4H-SiC (P63mc) with P on 1.56% of the C sites (7.6×10²⁰ cm⁻³), periodic array of neutral dopants, site beside 4 Si (hexagonal), at the undoped r2SCAN lattice, site symmetry 3m, no spin-orbit coupling | r2SCAN (remark: not checked against measurements; another form is close in energy, and other methods may prefer it) | number of free electrons per dopant: 1
α-cristobalite SiO2(101) surface with 4.9 single silanol groups per nm², C atom (in C6H15HfO3; bonded to 2 H, O and C; one of 3 alike) of the adsorbed product of the step O-H* + Hf(OEt)4 → O-Hf(OEt)3* + EtOH, adsorption density 0.61 nm⁻² | HSE06 ΔSCF on r²SCAN+rVV10 geometries (remark: its lab check passed, but had no case like this; the product may have lower forms) | core-level C 1s binding energy (from the vacuum level of the adsorbate-free surface, calibrated to one measured line): 291.77 eV
gas-phase dissociative electron attachment e⁻ + Hf(NH2)(NMe2)3 → Hf(NH2)(NMe2)2⁻ + NMe2 | PBE0-D3(BJ)//ωB97X-D3(BJ) (remark: not checked against measurements) | thermochemical threshold energy at 0 K: 3.79 eV
SiH2N(CH3)2* dissociation to SiHN(CH3)2* + H* at the (110) surface of tungsten | RPBE//rev-vdW-DF2 (remark: not checked against measurements) | reaction energy (each species adsorbed separately): -0.25 eV